| Crystal | Case | Method | Remark | Result |
|---|---|---|---|---|
| Si-O bond-breaking step in the wet etch of Si(CH₃)₂(OH)-OSi(OH)₃ (cluster model of an organosilicate low-k dielectric) by aqueous OH⁻ with N(CH₃)₄⁺ | 3 additional explicit water molecules, 1 M preassociated etchant, associative pathway | LC-ωPBE-D3(BJ)/SMD//B3LYP-D4 | this method missed its lab check; the change with temperature is unreliable | log10(k_Eyring/s⁻¹) per bond at 80 °C with 1 mol/L pre-associated etchant -0.7 |
| Si-Si bond cleavage in SiF₃-Si(OH)₃ (a cluster model of silicon) by OH⁻ in aqueous solution | 3 extra explicit H2O, [etchant] = 1 M, associative pathway | ωB97M-V/C-PCM//B3LYP-D4 | this method missed its lab check; the change with temperature is unreliable | log10 of the pseudo-first-order Eyring rate constant per bond in s⁻¹ at 80 °C and 1 mol/L etchant 0.2 |
| the aqueous cleavage of the Zr-O bond of Zr(OH)3-OZr(OH)3 (a cluster model of ZrO2) by H2PO4⁻ | 3 further explicit waters, etchant at 1 mol/L, a path on which the metal first binds the new group | LC-ωPBE-D3(BJ)/SMD//B3LYP-D4 | this method missed its lab check; the change with temperature is unreliable; the metal has fewer neighbors than in many solids, so may react far more easily than its film; the metal may hold too few waters; ωB97M-V's barriers on metals are below measured ones; forms with a further bridge, which can be much lower, were left out | log10 of the pseudo-first-order Eyring rate constant per bond in s⁻¹ at 80 °C and 1 mol/L etchant 6.4; log10 of the pseudo-first-order Eyring rate constant per bond in s⁻¹ at 160 °C and 1 mol/L etchant 7.7 |
| aqueous Si-N bond scission in SiF₃-NHSiF₃ (a cluster representing silicon nitride) by HF in the presence of H₃O⁺ | 3 additional explicit water molecules, 1 M preassociated etchant, associative pathway | ωB97M-V/C-PCM//B3LYP-D4 | this method missed its lab check; the change with temperature is unreliable; rough, as its top isn't a saddle; ωB97M-V's Si-N barriers are far below those from measured etch rates | log10(k_Eyring/s⁻¹) per bond at 80 °C with 1 mol/L pre-associated etchant 3.8 |
| Si–O bond-breaking reaction of water with Si(OSiH₃)₃-OH (a cluster mimicking SiO₂) promoted by F⁻(aq) | 3 extra explicit H2O, [etchant] = 1 M, associative pathway | PBE0-D3(BJ)/SMD//B3LYP-D4 | this method missed its lab check; the change with temperature is unreliable | log10 of the pseudo-first-order Eyring rate constant per bond in s⁻¹ at 80 °C and 1 mol/L etchant 0.5 |
| aqueous cleavage of the Si-O bond of Si(OH)2-O in the ring Si(OH)2O(SiH2O)4 (a cluster model of SiO2) by HF2⁻ with NH4⁺ | 3 additional explicit water molecules, 1 M preassociated etchant, associative pathway | PBE0-D3(BJ)/SMD//B3LYP-D4 | this method missed its lab check; the change with temperature is unreliable | log10(k_Eyring/s⁻¹) per bond at 80 °C with 1 mol/L pre-associated etchant 4.4 |
| aqueous-phase hydrolysis of the Sc-N linkage by H₃O⁺ in the ScF₂(H₂O)-NHSc(OH)₂(H₂O) cluster representing ScN | 3 extra explicit H2O, [etchant] = 1 M, hydrolysis pathway | PBE0-D3(BJ)/SMD//B3LYP-D4 | this method missed its lab check; the change with temperature is unreliable; the metal has fewer neighbors than in many solids, so may react far more easily than its film; the metal may hold too few waters; ωB97M-V's barriers on metals are below measured ones; forms with a further bridge, which can be much lower, were left out | log10 of the pseudo-first-order Eyring rate constant per bond in s⁻¹ at 80 °C and 1 mol/L etchant 5.2; log10 of the pseudo-first-order Eyring rate constant per bond in s⁻¹ at 160 °C and 1 mol/L etchant 6.4 |
| the aqueous cleavage of the Si-Br bond of Si(SiH3)3-Br (a cluster model of silicon after a halogen's etch) by acid hydrolysis with H3O⁺ | 1 further explicit water, etchant at 1 mol/L, associative path | DLPNO-CCSD(T)/CBS//B3LYP-D4 plus ωB97M-V/SMD solvation | this method missed its lab check; the change with temperature is unreliable; rough, as its top isn't a saddle; with so few waters the barrier may be far off | log10 of the pseudo-first-order Eyring rate constant per bond in s⁻¹ at 80 °C and 1 mol/L etchant -6.8; log10 of the pseudo-first-order Eyring rate constant per bond in s⁻¹ at 160 °C and 1 mol/L etchant -4.6 |
| NH₂O⁻-induced splitting of GeH(OH)₂-SiH₃ (SiGe model cluster) at its Ge–Si bond under aqueous conditions | 3 extra explicit H2O, [etchant] = 1 M, associative pathway | LC-ωPBE-D3(BJ)/SMD//B3LYP-D4 | this method missed its lab check; the change with temperature is unreliable; ωB97M-V's barriers for Ge and SiGe are far above those from measured etch rates | log10 of the pseudo-first-order Eyring rate constant per bond in s⁻¹ at 80 °C and 1 mol/L etchant -3.8 |
| aqueous HF/H₃O⁺ cleavage of the Ge–Ge bond in GeH(GeH₃)(OH)–GeH₃, a cluster model for germanium | 3 additional explicit water molecules, 1 M preassociated etchant, associative pathway | r2SCAN-D4/SMD//B3LYP-D4 | this method missed its lab check; the change with temperature is unreliable; ωB97M-V's barriers for Ge and SiGe are far above those from measured etch rates | log10(k_Eyring/s⁻¹) per bond at 80 °C with 1 mol/L pre-associated etchant -9.8 |
| OH⁻-induced splitting of MoO₂(OH)-OMoO₂OH (MoO₃ model cluster) at its Mo–O bond under aqueous conditions | 4 extra explicit H2O, [etchant] = 1 M, hydrolysis pathway | LC-ωPBE-D3(BJ)/SMD//B3LYP-D4 | this method missed its lab check; the change with temperature is unreliable; the metal has fewer neighbors than in many solids, so may react far more easily than its film; the metal may hold too few waters; ωB97M-V's barriers on metals are below measured ones; forms with a further bridge, which can be much lower, were left out | log10 of the pseudo-first-order Eyring rate constant per bond in s⁻¹ at 80 °C and 1 mol/L etchant 6.6 |
| breaking of the Si–O bond of SiF₂–O by HF accompanied by H₃O⁺ in aqueous solution, in the SiF₂O(SiH₂O) ring representing strained SiO₂ | 3 additional explicit water molecules, 1 M preassociated etchant, associative pathway | PBE0-D3(BJ)/SMD//B3LYP-D4 | this method missed its lab check; the change with temperature is unreliable; rough, as its top isn't a saddle | log10(k_Eyring/s⁻¹) per bond at 80 °C with 1 mol/L pre-associated etchant 5.6 |
| breaking of the Al-As bond in a cluster model of AlAs, Al(OH)₂(H₂O)-AsH₂, on reaction with HCl in the aqueous phase | microsolvated by 3 additional H2O, c(preassociated etchant) = 1 mol/L, direct path without an adduct | ωB97M-V/C-PCM//B3LYP-D4 | this method missed its lab check; the change with temperature is unreliable; the metal has fewer neighbors than in many solids, so may react far more easily than its film; the metal may hold too few waters; ωB97M-V's barriers on metals are below measured ones | log10(k_Eyring/s⁻¹) per bond at 80 °C with 1 mol/L pre-associated etchant 3.0 |
| aqueous-phase silicon–nitrogen bond hydrolysis assisted by NH₃ in silicon nitride modeled as the Si(OH)₂F-NHSiH₃ cluster | 3 extra explicit H2O, [etchant] = 1 M, associative pathway | LC-ωPBE-D3(BJ)/SMD//B3LYP-D4 | this method missed its lab check; the change with temperature is unreliable; ωB97M-V's Si-N barriers are far below those from measured etch rates | log10 of the pseudo-first-order Eyring rate constant per bond in s⁻¹ at 80 °C and 1 mol/L etchant 5.2 |
| the aqueous cleavage of the Si-H bond of SiH(SiH3)2-H (a cluster model of silicon) by OH⁻ with N(CH3)4⁺ | 3 further explicit waters, etchant at 1 mol/L, its parts already together, associative path | r2SCAN-D4/SMD//B3LYP-D4 | this method missed its lab check; the change with temperature is unreliable; rough, as its top isn't a saddle | log10(k_Eyring/s⁻¹) per bond at 80 °C with 1 mol/L pre-associated etchant 1.2 |
| aqueous Si-N bond scission in SiF₃-N(SiH₃)₂ (a cluster representing silicon nitride) by H₃PO₄ in the presence of H₃O⁺ | 3 additional explicit water molecules, 1 M preassociated etchant, associative pathway | LC-ωPBE-D3(BJ)/SMD//B3LYP-D4 | this method missed its lab check; the change with temperature is unreliable; ωB97M-V's Si-N barriers are far below those from measured etch rates | log10(k_Eyring/s⁻¹) per bond at 80 °C with 1 mol/L pre-associated etchant 5.1; log10(k_Eyring/s⁻¹) per bond at 160 °C with 1 mol/L pre-associated etchant 4.5 |
| cleavage of the Ti–O bond by aqueous F⁻ in the Ti(OH)₃-OTi(OH)₃ cluster model of TiO₂ | no additional explicit waters, 1 M etchant, path with the incoming group binding the metal first | LC-ωPBE-D3(BJ)/SMD//B3LYP-D4 | this method missed its lab check; the change with temperature is unreliable; the metal has fewer neighbors than in many solids, so may react far more easily than its film; the metal may hold too few waters; with so few waters the barrier may be far off; ωB97M-V's barriers on metals are below measured ones; forms with a further bridge, which can be much lower, were left out | log10 of the pseudo-first-order Eyring rate constant per bond in s⁻¹ at 80 °C and 1 mol/L etchant 5.6 |
| etch reaction of GeH(OH)₂-GeH₃ with NH₄⁺/HF₂⁻ (germanium cluster model, Ge-Ge bond breaking, aqueous) | 3 additional explicit water molecules, 1 M preassociated etchant, associative pathway | PBE0-D3(BJ)/SMD//B3LYP-D4 | this method missed its lab check; the change with temperature is unreliable; ωB97M-V's barriers for Ge and SiGe are far above those from measured etch rates | log10(k_Eyring/s⁻¹) per bond at 80 °C with 1 mol/L pre-associated etchant -8.2 |
| the aqueous cleavage of the Ge-N bond of GeF3-NH2 (a cluster model of the oxidised surface of a nitride of Ge) by HF with H3O⁺ | 3 further explicit waters, etchant at 1 mol/L, its parts already together, associative path | ωB97M-V/C-PCM//B3LYP-D4 | this method missed its lab check; the change with temperature is unreliable | log10(k_Eyring/s⁻¹) per bond at 80 °C with 1 mol/L pre-associated etchant -3.1 |
| the aqueous cleavage of the Ga-O bond of Ga(OH)2(H2O)-OZn(OH)(H2O)2 (a cluster model of an oxide of In, Ga, Zn or Sn, such as IGZO or ITO) by H2O2 (keeping its O-O bond) | 3 further explicit waters, etchant at 1 mol/L, a path on which the metal first binds the new group | ωB97M-V/C-PCM//B3LYP-D4 | this method missed its lab check; the change with temperature is unreliable; the metal has fewer neighbors than in many solids, so may react far more easily than its film; the metal may hold too few waters; ωB97M-V's barriers on metals are below measured ones; forms with a further bridge, which can be much lower, were left out | log10 of the pseudo-first-order Eyring rate constant per bond in s⁻¹ at 80 °C and 1 mol/L etchant 6.7 |
| hydrolysis of the In–P bond in the InP cluster model In(OH)₂(H₂O)-PH₂ by H2O in aqueous solution | neat H₂O, hydrolytic route, 3 added explicit H₂O | PBE0-D3(BJ)/SMD//B3LYP-D4 | this method missed its lab check; the change with temperature is unreliable; the metal has fewer neighbors than in many solids, so may react far more easily than its film; the metal may hold too few waters; ωB97M-V's barriers on metals are below measured ones | lg(k/s⁻¹) per bond from Eyring theory in pure H2O at 80 °C 1.2; lg(k/s⁻¹) per bond from Eyring theory in pure H2O at 160 °C 1.8 |
| Al-N bond breaking by HF(aq) plus H₃O⁺(aq) in AlN modeled as an AlF₂(H₂O)-NHAl(OH)₂(H₂O) cluster | extra explicit H2O: 3, etchant: 1 mol/L, preassociated, pathway: metal binds incoming ligand first | PBE0-D3(BJ)/SMD//B3LYP-D4 | this method missed its lab check; the change with temperature is unreliable; the metal has fewer neighbors than in many solids, so may react far more easily than its film; the metal may hold too few waters; ωB97M-V's barriers on metals are below measured ones; forms with a further bridge, which can be much lower, were left out | log10(k_Eyring/s⁻¹) per bond at 80 °C with 1 mol/L pre-associated etchant 5.6 |
| breaking of the Si-N bond in a cluster model of SiBN, SiF₃-NHBH₂, on reaction with HF in the aqueous phase | 3 extra explicit H2O, [etchant] = 1 M, associative pathway | ωB97M-V/C-PCM//B3LYP-D4 | this method missed its lab check; the change with temperature is unreliable; ωB97M-V's Si-N barriers are far below those from measured etch rates | log10 of the pseudo-first-order Eyring rate constant per bond in s⁻¹ at 80 °C and 1 mol/L etchant 3.3 |
| Si–Si scission by aqueous N(CH₃)₄⁺/OH⁻ in SiF₃-SiH₃ (Si cluster model) | 3 additional explicit water molecules, 1 M preassociated etchant, associative pathway | ωB97M-V/C-PCM//B3LYP-D4 | this method missed its lab check; the change with temperature is unreliable | log10(k_Eyring/s⁻¹) per bond at 80 °C with 1 mol/L pre-associated etchant 1.5 |
| breaking of the In-O bond in a cluster model of In₂O₃, In(OH)₂(H₂O)-OIn(OH)₂(H₂O), on reaction with H₂SO₄ in the aqueous phase | extra explicit H2O: 3, etchant: 1 mol/L, preassociated, pathway: metal binds incoming ligand first | LC-ωPBE-D3(BJ)/SMD//B3LYP-D4 | this method missed its lab check; the metal has fewer neighbors than in many solids, so may react far more easily than its film; the metal may hold too few waters; ωB97M-V's barriers on metals are below measured ones; forms with a further bridge, which can be much lower, were left out | log10(k_Eyring/s⁻¹) per bond at 25 °C with 1 mol/L pre-associated etchant 2.7 |
| cleavage of the Ge–Si bond by aqueous F⁻ in the GeH₂(SiH₃)-SiH₃ cluster model of SiGe | with 2 extra water molecules treated explicitly, 1 mol L⁻¹ etchant, direct pathway involving no adduct | ωB97M-V/C-PCM//B3LYP-D4 | this method missed its lab check; the change with temperature is unreliable; ωB97M-V's barriers for Ge and SiGe are far above those from measured etch rates | log10 of the pseudo-first-order Eyring rate constant per bond in s⁻¹ at 80 °C and 1 mol/L etchant -10.7 |
| OH⁻-induced splitting of Si(SiH₃)₂(OH)-GeH₃ (SiGe model cluster) at its Si–Ge bond under aqueous conditions | 3 extra explicit H2O, [etchant] = 1 M, associative pathway | r2SCAN-D4/SMD//B3LYP-D4 | this method missed its lab check; the change with temperature is unreliable; ωB97M-V's barriers for Ge and SiGe are far above those from measured etch rates | log10 of the pseudo-first-order Eyring rate constant per bond in s⁻¹ at 80 °C and 1 mol/L etchant 4.9 |
| aqueous cleavage of the Si-N bond of the silicon oxynitride cluster model Si(OSiH₃)₃-NHSiH₃ by HF₂⁻ with NH₄⁺ | 3 additional explicit water molecules, 1 M preassociated etchant, associative pathway | r2SCAN-D4/SMD//B3LYP-D4 | this method missed its lab check; the change with temperature is unreliable; ωB97M-V's Si-N barriers are far below those from measured etch rates | log10(k_Eyring/s⁻¹) per bond at 80 °C with 1 mol/L pre-associated etchant 4.3 |
| OH⁻-induced splitting of InCl₂(H₂O)-OIn(OH)₂(H₂O) (In₂O₃ model cluster) at its In–O bond under aqueous conditions | 3 extra explicit H2O, [etchant] = 1 M, hydrolysis pathway | LC-ωPBE-D3(BJ)/SMD//B3LYP-D4 | this method missed its lab check; the change with temperature is unreliable; the metal has fewer neighbors than in many solids, so may react far more easily than its film; the metal may hold too few waters; ωB97M-V's barriers on metals are below measured ones; forms with a further bridge, which can be much lower, were left out | log10 of the pseudo-first-order Eyring rate constant per bond in s⁻¹ at 80 °C and 1 mol/L etchant 9.2 |
| aqueous oxidation of the Si-Si bond of SiH3-SiH3 (a cluster model of silicon) by H2O2 with H3O⁺ | +3 explicit H2O, [preassociated etchant] = 1 M, one-step oxidation | LC-ωPBE-D3(BJ)/SMD//B3LYP-D4 | this method missed its lab check | log10(k_Eyring/s⁻¹) per bond at 25 °C with 1 mol/L pre-associated etchant -13.3 |
| Ge-O bond breaking by H₂O₂(aq), without O-O scission, in GeO₂ modeled as a Ge(OGeH₃)(OH)₂-OGeH₃ cluster | 3 extra explicit H2O, [etchant] = 1 M, associative pathway | LC-ωPBE-D3(BJ)/SMD//B3LYP-D4 | this method missed its lab check; the change with temperature is unreliable | log10 of the pseudo-first-order Eyring rate constant per bond in s⁻¹ at 80 °C and 1 mol/L etchant 2.0 |
| HF-induced Si–Si bond scission in the silicon model cluster SiH₂(SiH₃)–SiH₃ in the aqueous phase | 2 extra explicit H2O, [etchant] = 1 M, associative pathway | PBE0-D3(BJ)/SMD//B3LYP-D4 | this method missed its lab check; the change with temperature is unreliable | log10 of the pseudo-first-order Eyring rate constant per bond in s⁻¹ at 80 °C and 1 mol/L etchant -6.3 |